Compound	Symmetry	Theory	Result
rhombohedral PaSbH$_{2}$	R-3m	r²SCAN shifted to the HSE06 gap with spin–orbit coupling	index of refraction at 589 nm for light polarized perpendicular to the c-axis 3.84; refractive index at 589 nm for light polarized along c 4.69
orthorhombic Rb$_{2}$TlAlSb$_{2}$	Ibam	r²SCAN+rVV10 shifted to the HSE06 gap	refractive index n$_{a}$ at 589 nm 5.43; n (E ∥ b, λ = 589 nm) 3.50; refractive index at 589 nm for light polarized along c 4.69